Simulation summary

Compound; Symmetry; Case; Theory; Remark; Isotropic ²⁷Al hyperfine coupling a [MHz]; Axial ²⁷Al hyperfine coupling b (A∥ = a + 2b) [MHz]
wurtzite AlN; P63mc; vanadium (V, which isn't a vacancy) on Al's site, charge +1, spin 1/2, about Cs symmetry, nucleus: Al with 4 N at 1.88 to 1.92 Å, 3.12 Å from the atom with the most spin; hybrid DFT (HSE06); "sensitive to the k-mesh; rough, as it's sensitive to the k-mesh; the isotropic part lacks core polarization"; 0.39; 0.49